Task: estimate the r2SCAN result for orthorhombic Ni3Gd2B6 [Cmmm, #65].
Answer: magnetic moment 1.35 μB per atom

Task: estimate the derived from perturbation theory for the dielectric response (r2SCAN) result for monoclinic NbTlCl6 [C2/c, #15].
Answer: largest principal refractive index 2.14 and largest principal Born charge of Nb 6.50 e

Q: What does anisotropic Eliashberg theory in PBEsol give for cubic Ag4SrNa [F-43m, #216]?
A: The superconducting temperature by anisotropic Eliashberg theory is 0.0 K.

Q: What does a calculation of effective masses (r2SCAN on HSE06's structure, without spin-orbit coupling) give for GeSi2N4 [P21/m]?
A: The hole mass in the lightest direction is 1.06 mₑ, the hole mass in the heaviest direction is 2.29 mₑ, the holes' distance to the next band at their edge is 0.92 eV, the least vertical distance from the electrons' band to the next, near its edge, in r2SCAN is 0.27 eV and the holes' least distance to the next band, among the states near their edge is 0.37 eV.

Q: What does r2SCAN give for tetragonal Al4CS4 [I-4, #82]?
A: The magnetic moment is 0.00 μB per atom.

Q: What does r2SCAN+D4 give for HAsO2 [Pc]?
A: The volume is 12.9 Å³ per atom.

Q: What does linear response in PBEsol give for orthorhombic Co2ReNb3 [Fmm2, #42]?
A: The electron-phonon coupling λ is 0.75.

Q: What does r2SCAN give for orthorhombic PtPdLi2H2 [Pmmm, #47]?
A: The phonon-limited resistivity at 300 K is 3.5 μΩ cm.